low quartz (SiO2), Fe at the Si position (Fe_Si), charge +1, spin 3/2, about C2 symmetry, nucleus: O with 2 Si at 1.60 to 1.63 Å, 3.5 Å from the atom with the most spin, mean of 2 alike | PBEsol on HSE06 geometries | Fermi contact hyperfine coupling a_iso of ¹⁷O -1.47 MHz | oxygen-17 anisotropic hyperfine constant b, defined by A∥ = a + 2b -0.47 MHz | ¹⁷O quadrupolar coupling constant CQ -5.14 MHz | Voronoi spin population of the atom 0.006 electrons
monoclinic HfO2 in P21/c, interstitial H next to interstitial H, charge -1, spin 1/2, about Ci symmetry, nucleus: O with 4 Hf at 2.10 to 2.26 Å and 1 H at 2.37 Å, 2.37 Å from the atom with the most spin, mean of 2 alike | r2SCAN on HSE06 geometries (remark: this charge is never the stable one; in a test radical the isotropic part was over 25% off the all-electron value) | Fermi contact hyperfine coupling a_iso of ¹⁷O -14.7 MHz | oxygen-17 anisotropic hyperfine constant b, defined by A∥ = a + 2b -3.70 MHz